Calculated properties

Zn randomly substituted for Rh in Rh in No. 225 (concentration of 12.0 per 100 host sites) was studied in LDA on PBEsol geometries, where its Fermi-level DOS per atom equals 1.2 states/(eV atom).

Within r2SCAN, migration of the Ag interstitial in alpha-quartz GeO₂ (path: the lowest for long-range travel along one line, charge +1) (remark: not checked against measurements) is found to have an E_m of 0.15 eV, an activation volume for migration (positive when the barrier increases with pressure) of 3.6 Å³, a strain derivative of the migration barrier for biaxial strain in the (001) plane (tensile positive) of -23 meV/%, a minimum strain derivative of the migration barrier over orientations, uniaxial stress along [100] (tensile strain positive) of -57 meV/% and a largest (most positive) strain coefficient of the migration energy among orientations, under uniaxial tension along [100] of 17 meV/%.

Within r2SCAN+rVV10 on rev-vdW-DF2 geometries, an ordered monolayer of the amine C4H11N (R-NH2 → RNH2*, R = butyl) on bare (100) surface of TiN (4.48 molecules per square nanometre, with 2 in the computational cell) (remark: not checked against measurements) is found to have a monolayer formation energy per molecule from the uncoated substrate and the vapor (negative values favorable) of -1.19 eV and a bare-surface work function Φ_0 of 2.79 eV.

Within r2SCAN, Au on Si's site near the interface of pseudomorphic Si0.75Ge0.25 on Si(001) (2.0 Å into Si from interface 1, 4-fold Si-coordinated site) (remark: one site in one model) is found to have an energy of the 0/-1 transition level relative to the valence-band edge of Si₀.₇₅Ge₀.₂₅ of 0.22 eV.

The (Nb_Zr + Hᵢ) complex in monoclinic ZrO₂ (charge +1, spin 1/2, about C1 symmetry, nucleus: Zr with 7 O at 2.05 to 2.26 Å, 3.54 Å from the atom with the most spin) was studied in DD-PBE0 on HSE06 geometries (remark: hardly checked against measurements for such a metal; the isotropic part lacks core polarization), where its b(⁹¹Zr) (axial hf coupling, A∥ = a + 2b) equals -0.49 MHz.

Within transition-state theory on r2SCAN+rVV10, the etch step (*N)2(*NH)Si(NH2) + HF(g) + MeOH(g) → (*N)2(*NH)SiF + CH3OH(g) + NH3(g) (HF replacing NH2, with MeOH as the proton's relay) on β-Si3N4(0001) with 6.0 NH2 and 6.0 NH per nm² (1.50 nm² cell) (remark: this method missed its lab check on barriers; other bonds change too) is found to have a log10 of the unimolecular rate constant in s⁻¹ at 25 °C, adsorbed state to transition state of -7.6, a log10 of the unimolecular rate constant in s⁻¹ at 250 °C, adsorbed state to transition state of 1.3 and a log10 of the unimolecular rate constant in s⁻¹ at 600 °C, adsorbed state to transition state of 6.1.

Within r2SCAN-D4/SMD//B3LYP-D4 with no outer waters and a literature proton hydration energy, the aqueous half-reaction [Cu(NH3)4(H2O)]³⁺ + H2O + e⁻ ⇌ [Cu(NH3)4(H2O)2]²⁺ (remark: the same calculation in ωB97M-V/SMD missed its lab check; the method's mean absolute error on like measurements is 0.26 V) is found to have a standard electrode potential vs SHE of 1.78 V.

Within LAK on r2SCAN geometries, an O atom (bonded to 2 In, 1 Ga and 1 Zn; 2.62 Å from the defect) at interstitial H (charge -1; as a hydroxyl; nearest metals Zn at 2.6 Å, Zn at 2.6 Å, In at 2.6 Å, In at 2.8 Å and In at 2.8 Å) in amorphous phase of In-Ga-Zn-O with 2:1:3 cation stoichiometry (remark: such values missed their lab check; a learned potential made the glass; it may ionize in a larger cell; metals trap two of the electrons, and in HSE06 such forms are almost never as stable as charge +1; includes a lasting rearrangement of the glass) is found to have a nuclear quadrupole coupling constant C_Q of ¹⁷O of -3.31 MHz.

Within r2SCAN, the point defect Fe_Mg in B1 MgO (net spin moment: 5 μB for charge +1, 4 μB for charge 0) (remark: such values missed their lab check) is found to have a free-to-bound emission linewidth at 0 K (hole capture in charge state 0) of 0.69 eV.

S-doped Ru(0001)/bcc Ta(110) coincidence interface (one solute per 0.76 nm² of interface, lattice-matched at 6:5 surface cells with a 19.5° twist, mismatch strain of 0.2% and -1.8% taken up by Ta) was studied in RPBE (remark: the same calculation in r2SCAN missed its lab check; an idealized interface, with no sites tried inside the Ta; the conductor would break within itself first), where its Δ(2γ_int) per solute atom in the Rice-Wang model, solute on the Ru fracture surface (negative = embrittling) equals -2.96 eV.

Within r2SCAN with a full core hole, an O atom (neighbours In at 2.06 Å (which has 5 O), In at 2.09 Å (5 O), In at 2.13 Å (6 O)) in InGaZnO₄ (amorphous, low density, 4.75 g/cm³) (quench 3, defect-free, rearranged to lower energy, 1 eV broadening, energies calibrated to expt. ZnO peak) (remark: such values missed their lab check; a learned potential made the glass) is found to have an O K-edge absorption onset at a cross section of 0.25 Mb of 531.10 eV, an intensity-weighted mean energy of the O K-edge absorption (528–548 eV) of 538.34 eV, a 1st peak energy in O K-XANES (of 3 peaks) of 533.4 eV, an E_peak (O K-edge XAS, 2nd of 3 peaks) of 536.1 eV and an O K-edge absorption peak energy (3rd of 3 peaks) of 539.2 eV.

initially bare CoSi2(111), ending in a Si-Co-Si trilayer, after adsorbing 0.9 Br per nm² (1.10 nm² cell) was studied in r2SCAN+rVV10, where its WF equals 5.17 eV and its ΔΦ relative to the unmodified surface equals -0.16 eV.

Within LAK on r2SCAN geometries, an O atom (neighbours Ga at 1.80 Å (which has 4 O), Ga at 1.85 Å (4 O), Zn at 2.11 Å (4 O); 2.68 Å from the defect) at an O vacancy holding one H (charge -1; as H on metal; the missing O was bonded to 2 Ga and 1 Zn; nearest metals Ga at 1.4 Å, Ga at 2.1 Å, Zn at 2.6 Å, Ga at 2.9 Å and Ga at 3.1 Å) in amorphous phase of In-Ga-Zn-O with 1:2:1 cation stoichiometry (remark: such values missed their lab check; a learned potential made the glass; it may ionize in a larger cell; metals trap two of the electrons, and in HSE06 such forms are almost never as stable as charge +1) is found to have a nuclear quadrupole coupling constant C_Q of ¹⁷O of 5.43 MHz and an asymmetry η_Q of the quadrupole coupling tensor of 0.39.

An N atom (bonded to 2 C and Ta, and to Al of the surface) of intact adsorbed Ta(NMe2)5 on amorphous Al₂O₃ surface with OH at an areal density of 7.2 nm⁻² (surface coverage 0.45 nm⁻²) was studied in r2SCAN+rVV10 (remark: one small patch, and a learned potential made the glass; the surface is metastable, as it has a lower form; partly dissociated, with a bond stretched by over 18%; at best metastable, as a reacted form is lower; a bond of the surface opens), where its shortest N–C bond equals 1.47 Å, its max. N-C bond distance equals 1.48 Å, its bonded N–Ta distance equals 2.37 Å, its N–Al bond length to the surface equals 1.99 Å and its height h above the top non-H atom of the adsorbate-free slab equals 0.9 Å.

Ta₄₈Si₁₂C₄₀ (amorphous) (quenched from the melt) was studied in PBEsol (remark: some light atoms bonded to each other; a learned potential made the glass), where its density (ρ) equals 12.5 g/cm3.

The (Al_C + Be_C) complex in C in No. 227 (charge +1, spin 1, about C3v symmetry, nucleus: Al with 1 Be at 1.94 Å and 6 C at 1.96 to 2.14 Å, part of the defect, 1.96 Å from the atom with the most spin) was studied in HSE06 (remark: the isotropic part lacks core polarization), where its smallest-magnitude principal value of the ²⁷Al hyperfine tensor equals -68.2 MHz, its ²⁷Al principal hyperfine constant A_ii (middle in magnitude) equals -68.2 MHz and its ²⁷Al principal hyperfine constant A_ii (largest in magnitude) equals -83.9 MHz.

the reaction AlCpCl* → AlCl* + (Cp)* on Al/Cu-terminated θ-CuAl2(101) was studied in r2SCAN+rVV10//rev-vdW-DF2 (remark: the same calculation in rev-vdW-DF2 missed its lab check), where its E_a from the adsorbed reactant equals 0.38 eV.

Within r2SCAN, the recoil ejection of SiF from the surface of silicon (100)-(2×1) with coadsorbed OH and H (one of each per dimer, non-alternating along the row) after replacement of OH with fluorine to a coverage of 0.8 × 10¹⁴ atoms/cm² (1.18 nm² cell, 0 K, initial velocity along the outward normal given to the whole SiF unit, which is anchored by 3 Si-Si bonds and whose Si sits 2.11 Å below the top atom) (remark: Bader's method divides the host's own bonds unreliably) is found to have a q_Bader of the kicked Si (before the kick) of 0.81 e and an average QTAIM charge of the Si atoms directly bonded to it before the impulse of 0.19 e.

A recoiling Si atom in SiO2 (α-quartz structure, bonded to 4 O, 180-atom cell at 0 K, kicked along [-0.06 -0.94 1 0.29], 48° from pointing at a bonded neighbour, on a line that passes 1.2 Å from the O atom 1.1 Å ahead, one trajectory after a recoil of 35.7 eV) was studied in RPBE on r2SCAN geometries (remark: not checked against measurements), where its E_stored (relaxed defect configuration) equals 11.72 eV.

An O atom (bonded to 3 In; 2.93 Å from the defect) at interstitial H (charge +1; as a hydroxyl; nearest metals Zn at 2.5 Å, In at 2.6 Å, In at 2.6 Å, In at 2.7 Å and In at 3.1 Å) in amorphous In-Zn oxide (In:Zn = 1:1) was studied in r2SCAN (remark: not checked against measurements; a learned potential made the glass; includes a lasting rearrangement of the glass; without the cell's charged background, about 0.2 eV higher per unit of positive charge; with the core hole its sign may differ), where its initial-state O 1s binding energy relative to the average for oxygen in the defect-free film equals -0.19 eV and its initial-state ΔBE(O 1s) vs. the same atom without the defect equals -0.20 eV.

Within HSE06 on r2SCAN geometries, an O atom (bonded to 3 Ga at 1.83 to 2.25 Å) in a-In-Ga-O (cation ratio In:Ga = 1:2) (melt-quench model no. 3, without defects) (remark: such values missed their lab check; a learned potential made the glass) is found to have a nuclear quadrupole coupling constant C_Q of ¹⁷O of 5.29 MHz.

Within HSE06, an O vacancy with 2 N in place of 2 O beside it near the interface of orthorhombic Hf0.5Zr0.5O2(100) on amorphous Al2O3 (within non-crystalline Al₂O₃, 0.7 Å from interface no. 1) (remark: one site in one model) is found to have a net spin polarization N↑ − N↓ in charge state 0 of 0.00 μB.

Within rev-vdW-DF2//r2SCAN+rVV10, the reaction TiCl4 → TiCl3* + Cl* (dissociative adsorption) on bare GaN(10-10) (0.99 nm² cell) (remark: not checked against measurements; other bonds change too) is found to have an energy of reaction from isolated reactants to product of -3.07 eV.

a free-standing (110) slab of tetragonal (P42/nmc) Hf₀.₅Zr₀.₅O₂ with 6 cation layers (2 peroxo-type O adatom(s) per 26 Å² surface cell on each side, layer-by-layer Hf/Zr ordering, indices of the 3.6 × 3.6 × 5.2 Å bulk cell) was studied in r2SCAN+rVV10 (remark: the same calculation in HSE06 missed its lab check; it may have no barrier to the lower form; only metastable; the k-mesh can miss a band edge), where its E_vac − E_VBM(bulk) averaged over both surfaces equals 8.48 eV.